Simulation summary

Formula	Symmetry	System	Method	Remark	Result
monoclinic strontium monoaluminate	P21	substitutional silicon impurity at the aluminum site, site 2a at 0.22 0.32 0.71	DD-RSH-CAM	-	(+/−) thermodynamic transition level above the valence band edge 7.71 eV; (+/−) thermodynamic transition level below the conduction band edge 0.58 eV
monoclinic V2Zn4O9	P21	vacancy on the zinc sublattice, site 2a at 0.26 0.38 0.74	hybrid DFT (HSE06)	further charges may be stable	(2+/0) thermodynamic transition level above the valence band edge 0.73 eV; (2+/0) thermodynamic transition level below the conduction band edge 3.26 eV; (0/2−) thermodynamic transition level above the valence band edge 1.17 eV; (0/2−) thermodynamic transition level below the conduction band edge 2.83 eV
C-type scandium sesquioxide	-	substitutional aluminum impurity at the scandium site complexed with a vacancy on the scandium sublattice	hybrid DFT (HSE06)	-	(0/3−) thermodynamic transition level above the valence band edge 1.97 eV; (0/3−) thermodynamic transition level below the conduction band edge 3.73 eV
monoclinic Ge2SiS4	P21/c	substitutional fluorine impurity at the sulfur site, site 4e at 0.25 0.54 0.41	hybrid DFT (HSE06)	further charges may be stable	(+/−) thermodynamic transition level above the valence band edge 2.06 eV; (+/−) thermodynamic transition level below the conduction band edge 0.98 eV
β-gallium sesquioxide	-	substitutional nitrogen impurity at the oxygen site complexed with interstitial gallium	PBE0	-	(2+/0) thermodynamic transition level above the valence band edge 4.54 eV
Ag2CdZn3Ga2S8	P1	interstitial H	hybrid DFT (HSE06)	-	(+/−) thermodynamic transition level above the valence band edge 2.09 eV; (+/−) thermodynamic transition level below the conduction band edge 0.57 eV
sulvanite Cu3NbTe4	P-43m	Te vacancy	DD-RSH-CAM	-	(+/0) thermodynamic transition level above the valence band edge 0.55 eV; donor ionization energy (+/0) 1.07 eV; acceptor ionization energy (0/−) 1.51 eV; (0/−) thermodynamic transition level below the conduction band edge 0.12 eV
tetragonal yttrium orthoniobate	-	substitutional cobalt impurity at the niobium site	r2SCAN with HSE06 band edges	further charges may be stable	(3+/2+) thermodynamic transition level above the valence band edge 0.73 eV; (3+/2+) thermodynamic transition level below the conduction band edge 4.72 eV; (2+/0) thermodynamic transition level above the valence band edge 0.97 eV; (2+/0) thermodynamic transition level below the conduction band edge 4.49 eV; acceptor ionization energy (0/−) 1.49 eV; (0/−) thermodynamic transition level below the conduction band edge 3.97 eV
orthorhombic strontium dihydroxide	Pnma	substitutional lithium impurity at the strontium site	DD-RSH-CAM	further charges may be stable	acceptor ionization energy (0/−) 3.04 eV; (0/−) thermodynamic transition level below the conduction band edge 5.52 eV
CaAl2Si2-type Mg2BaAs2	P-3m1	substitutional dysprosium impurity at the barium site	hybrid DFT (HSE06)	4f levels left out	(+/0) thermodynamic transition level above the valence band edge 1.64 eV; donor ionization energy (+/0) 0.03 eV
Ba2Si	Pnma	interstitial Li	r2SCAN with HSE06 band edges	-	(+/0) thermodynamic transition level above the valence band edge 0.30 eV; donor ionization energy (+/0) 0.00 eV
monoclinic ZrO2	P21/c	Al on Zr's site next to Ta on Zr's site	hybrid DFT (HSE06)	the host may rearrange around Al_Zr–Ta_Zr(+2)	(2+/+) thermodynamic transition level above the valence band edge 0.37 eV; (2+/+) thermodynamic transition level below the conduction band edge 4.84 eV
monoclinic Mg2Si2As3P	C2	vacancy on the magnesium sublattice	hybrid DFT (HSE06)	further charges may be stable	(−/2−) thermodynamic transition level above the valence band edge 0.83 eV; (−/2−) thermodynamic transition level below the conduction band edge 1.01 eV
tetragonal SnCdCuAgSe4	I-4	substitutional lithium impurity at the cadmium site	r2SCAN+rVV10 with HSE06 band edges	-	acceptor ionization energy (0/−) 0.03 eV; (0/−) thermodynamic transition level below the conduction band edge 0.58 eV
tetragonal strontium titanium trioxide	P4mm	vacancy on the titanium sublattice	hybrid DFT (HSE06)	further charges may be stable; By its imaginary polar vibration the perfect crystal would distort at 0 K, and these numbers are for the undistorted form	(2+/0) thermodynamic transition level above the valence band edge 1.03 eV; (2+/0) thermodynamic transition level below the conduction band edge 2.33 eV; (0/4−) thermodynamic transition level above the valence band edge 1.11 eV; (0/4−) thermodynamic transition level below the conduction band edge 2.24 eV
MgZn3S4	P-43m	Al on Zn's site	r2SCAN with HSE06 band edges	-	(+/0) thermodynamic transition level above the valence band edge 3.52 eV; donor ionization energy (+/0) 0.05 eV